First-principles data

H/Si(111) at a coverage of one H on every top-layer Si atom, etch step (*Si)GeCl3 + H2O(g) → *SiH + GeCl3(OH)(g) (H2O breaking the last Ge-Si back bond), 1.15 nm² surface cell; transition-state theory on r2SCAN+rVV10 (remark: this method missed its lab check on barriers); log10 of the rate of passage through the TS in s⁻¹ per free site from the gas-phase reactant at 1 Torr and 25 °C -31.9; log10 of the rate of passage through the TS in s⁻¹ per free site from the gas-phase reactant at 1 Torr and 250 °C -17.1; log10 of the rate of passage through the TS in s⁻¹ per free site from the gas-phase reactant at 1 Torr and 600 °C -9.0; log10 of the rate constant in s⁻¹ for passage from the adsorbed state through the TS at 25 °C -27.0; log10 of the rate constant in s⁻¹ for passage from the adsorbed state through the TS at 250 °C -10.7